DFT results

Measurements on undoped Fe4Bi2O9 (Pbam) find a band gap of 2.1 eV (approximate value). At the HSE level, a P-for-O substitution (P_O) (site 1 of 4) in mullite-type Fe₄Bi₂O₉ (1 out of 18) (remark: not the ground state; doubtful: the run may have ended in a false, metastable or unconverged electronic or spin state) shows a theoretical largest energy gap near the Fermi level of 1.046 eV, a theoretical energy gap between occupied and unoccupied states of 1.046 eV and a net magnetic moment of the simulation cell (spin only) of 35 μB.